Computed values

GaN, Ga vacancy complexed with a substitutional Mg impurity at the Ga site, charge -1, spin 3/2, about C1 symmetry, nucleus: Ga with 4 N at 1.93 to 1.95 Å, 5.15 Å from the atom with the most spin; r2SCAN on HSE06 geometries (remark: the isotropic part lacks core polarization; in a test radical the isotropic part was over 25% off the all-electron value); isotropic ⁶⁹Ga hyperfine coupling a: -33.9 MHz; axial ⁶⁹Ga hyperfine coupling b (A∥ = a + 2b): 1.00 MHz